Q: What does PBE0-D3(BJ)/SMD//B3LYP-D4 give for Ti–O bond cleavage in Ti(OH)2F-OTi(OH)3 (a cluster model of TiO2) by HCl in aqueous solution (3 further explicit waters, etchant at 1 mol/L, its parts already together, a path on which the metal first binds the new group) (remark: this method missed its lab check; includes the metal's uptake of water; the metal may hold too few waters; forms with a further bridge, which can be much lower, were left out)?
A: The G_rel of the product complex (25 °C, reference: infinitely separated reactants) is 8.5 kJ mol⁻¹.

Task: estimate the r²SCAN molecular dynamics result for one impact of a neutral 6.8 eV Xe atom on Pt(111) without adsorbates (incident at 30° from the normal, on a line that passes 1.27 Å from Pt at the top and 1.59 Å from Pt at the top, slab at 0 K) (remark: one trajectory, not a mean).
Answer: kinetic energy of all atoms neither sputtered nor reflected at the end of the run (403 fs) 1.63 eV, ΔE_pot at end of run (403 fs) 1.40 eV and energy lost to the surrounding solid (modeled as damping) by the end of the simulation at 403 fs 1.35 eV